Calculated properties

Formula  System  Theory  Remark  Result
amorphous InGaZnO4 of low density (5.53 g/cm³)  In atom (with a share of the trapped electrons; neighbours O at 2.13, 2.17, 2.21 and 2.27 Å; nearest metal In at 2.76 Å; 2.05 Å from the defect) at an O vacancy (charge 0; the missing O was bonded to 4 In; nearest metals In at 2.0 Å, In at 2.1 Å, In at 2.5 Å, In at 2.5 Å and Ga at 3.5 Å)  r²SCAN  such values missed their lab check, which had only other elements; a learned potential made the glass  nuclear quadrupole interaction constant C_Q(¹¹⁵In) 240 MHz; quadrupole asymmetry parameter η 0.84
3-atom cluster of palladium on an α-cristobalite SiO$_{2}$(101) slab terminated with 4.9 single silanols nm⁻²  unreacted on the surface  rev-vdW-DF2  the same calculation in r2SCAN+rVV10 missed its lab check; rests on an intact structure that is metastable against reacting with the surface; the flat form isn't level  energy of the heaped or upright form less the flat-lying form -0.12 eV